* orthorhombic SrSiO₃ in #33, (010) facet, d_slab = 11.3 Å: HSE12s calculated minimum direct energy gap 5.552 eV
* orthorhombic Sr₃CaS₄ in #65: r2SCAN ΔHf -2.5 eV per atom
* Pd₅Sn, slab cut parallel to the (110) plane, t_film ≈ 9 Å, surface ∥ parent {111}_cubic, outermost Pd → Ni: HSEsol net magnetic moment μ 0.4 Bohr magnetons per atom
* rhombohedral Cd₄SnS₃Te₂ in #160, (11-20) facet, d_slab = 8.3 Å: PBEsol (remark: doubtful: the cells may differ in a second way, such as a distortion that only some of them made, so their differences needn't come from the stated change) surface formation energy 0.2 J m-2